Computed values

1. Al$_{6}$Cu$_{7}$Rh (space group P3m1): r²SCAN bulk modulus 141 GPa
2. Mo$_{2}$CrNaO$_{8}$ (space group C2/c): r2SCAN+U overpotential of oxygen evolution 0.60 V, free energy of the step from OH to O 1.28 eV, free energy of adsorbed OH 0.83 eV, distance from 1.6 eV of the free energy of the step from OH to O 0.32 eV
3. AlAg$_{9}$Ru$_{10}$Zr$_{5}$Sc$_{10}$ (space group I4): r²SCAN volume 17.5 Å³ per atom
4. OsNbSb (space group F-43m): r²SCAN net moment 0.00 μB per atom
5. SnPt$_{2}$Ge$_{2}$ (space group P6$_{3}$/mmc): r²SCAN bulk modulus 136 GPa
6. IrSrBa(2 0 -1) surface (space group P2$_{1}$/m): r2SCAN+rVV10 surface energy 0.39 J/m²
7. ZnIn2GeP4 (space group I-42m): r2SCAN+rVV10 density 4.53 g/cm³, energy above competing phases 31 meV/atom, cohesive energy 3.44 eV/atom
8. CuAc$_{3}$SiSe$_{7}$ (space group P6$_{3}$): an optimally tuned hybrid (PBE-based, with a spin-orbit correction) calculated excess of the least direct gap over the band gap, by the optimally tuned hybrid 0.23 eV